First-principles data

r2SCAN+rVV10 predicts that sulphotsumoite (Bi3STe2) has a single-crystal elastic constant C11 of 77.5 GPa, a single-crystal elastic constant C12 of 25.2 GPa, a single-crystal elastic constant C13 of 22.9 GPa, a single-crystal elastic constant C33 of 32.9 GPa, a single-crystal elastic constant C44 of 22.1 GPa and a single-crystal elastic constant C14 of 12.7 GPa.

r2SCAN+U gives Sr4CrMoO8 [C2/m] an electron effective mass of 3.30 m0.

r2SCAN+U predicts that Na2Cu3(SeO3)4·4H2O [P21/c] has a formation energy per atom of -1.12 eV/atom.

r2SCAN+rVV10 shifted to the HSE06 gap predicts that LaS6ScY2 [R3] has an ordinary index n_o at 589 nm (E ⊥ c) of 2.56 and a n (E ∥ c, λ = 589 nm) of 2.53.

DFT (r2SCAN) predicts that Co3Pt12Rh [P4/mmm] has a Rh magnetic moment of 0.83 μ_B.

r2SCAN+rVV10 gives CdSn2F6·6H2O [P-1] an average net Bader charge per Cd atom of 1.42 e, an average net Bader charge per Sn atom of 1.57 e, an average net Bader charge per O atom of -1.26 e, an average net Bader charge per H atom of 0.65 e and an average net Bader charge per F atom of -0.79 e.

DFT (r2SCAN) gives Al7CaCu2Y2 [R-3m] a bulk resistivity times mean free path along the axis where the product is largest of 29.3 ×10⁻¹⁶ Ω m².

DFT (r2SCAN) predicts that La6Mg23Sb [Fm-3m] has an average net Bader charge per La atom of 1.08 e, an average net Bader charge per Mg atom of -0.21 e and an average net Bader charge per Sb atom of -1.74 e.